{"formula": "ZnIr₂Cr", "sg": "P4/mmm", "xc": "LDA (VWN)", "near-Fermi-level density of states (DOS, window half-width ≈ 0.2 eV) [states/eV per atom]": 0.677, "Fermi-surface average of vF [10⁵ m/s]": 4.902}